Simulation summary

When LaMgAg2 (#166) is calculated with r²SCAN, the enthalpy of formation is -0.27 eV per atom.

When LiBiPoI2 (#186) is calculated with optB86b-vdW, the enthalpy of formation is -0.66 eV per atom.

We ran r2SCAN+D3 on PtHg4Cl2 (I4/mcm) and found that its enthalpy of formation is -0.28 eV per atom.

We ran r2SCAN+U+rVV10 on TiMoI2Cl4 (#5) and found that its enthalpy of formation is -1.28 eV per atom.

When CsMoCl4 (#38) is calculated with r2SCAN+U, the enthalpy of formation is -1.57 eV per atom.

We ran r²SCAN on WPN3 (#15) and found that its enthalpy of formation is -0.51 eV per atom.

When tin difluoride (SnF2) (#225) is calculated with GGA-PBE, the enthalpy of formation is -2.19 eV per atom. Measurements on SnF2 (C2/c) find a formation enthalpy of -648.5 kJ/mol (298.15 K).

When Rb2MgCrF6 (#36) is calculated with r2SCAN+U, the enthalpy of formation is -3.21 eV per atom.

We ran r2SCAN+U on FeTiO3 (P-1) and found that its enthalpy of formation is -2.59 eV per atom. In experiments on FeTiO3 (ilmenite, R-3), the formation enthalpy is -1233.3 kJ/mol, or -2.5564 eV/atom (298 K).

We ran HSE on CoFe5O8 (C2/m) and found that its enthalpy of formation is -1.72 eV per atom.

When AgAl3S5 (P21) is calculated with r2SCAN+rVV10, the enthalpy of formation is -1.05 eV per atom.

When Hf2PS2 (#194) is calculated with r2SCAN+rVV10, the enthalpy of formation is -1.61 eV per atom.